Calculated properties

r2SCAN+SOC run on (10-10) Al3Ca3Ge2Pd surface [No. 189], 12.0 Å thick film finished: electron work function = 3.0 eV